Simulation summary

AM05 gives Ta3V3CrGa (space group R3) (remark: doubtful: it includes the strain energy of another functional's geometry) an energy of mixing ΔE_mix (reference states: V₆CrGa and Ta₆CrGa, both in space group Pm3̄) of 25.60 meV atom⁻¹.